According to PBEsol, Sn2TiSiO8 (space group #156) (remark: doubtful: the cell and its end members may not have kept one structure) has an energy of mixing from TiSi3O8 and TiSn3O8 in the P3m1 structure of 8.533 meV/atom.